rhombohedral Nb₅Ta₂Hf (R3m) by r²SCAN -> formation energy 0.03 eV/atom